Computed values

## Sn₆HfTe₈ (space group R-3, No. 148), along: 0 0 1
r2SCAN+rVV10 results
ideal tensile strength σ_ideal: 1.3 GPa
tensile strain at maximum stress: 16 %